First-principles data

Task: estimate the PET-OMAD-S (machine-learned potential) result for Si replacing Al in CsCl-type RuAl (substituted fraction x = 1/16).
Answer: energy of substitution -0.6 eV